Computed values

* a Ga vacancy with added 3 H near the interface of amorphous SiO2 on amorphous InGaZnO4 (model 2), 2.4 Å into the amorphous InGaZnO4 from interface 1: HSE (remark: one site in one model; includes a wider rearrangement of the stack; an unsure charge correction; not checked against measurements) binding energy (positive if bound) relative to 3 free H atoms (Fermi level at the VBM of amorphous InGaZnO4) 15.34 eV
* V_GaH_3 near the interface of amorphous HfO$_2$ on amorphous InGa$_3$Zn$_2$O$_8$, 3.0 Å into the amorphous InGa3Zn2O8 from interface 1: HSE (remark: one site in one model; includes a wider rearrangement of the stack; not checked against measurements) binding energy (positive if bound) relative to 3 free H atoms (charge 0 before and after) 12.12 eV, binding energy (positive if bound) relative to 3 free H atoms (Fermi level at mid-gap of amorphous InGa3Zn2O8) 12.59 eV, binding energy (positive if bound) relative to 3 free H atoms (Fermi level at the CBM of amorphous InGa3Zn2O8) 10.15 eV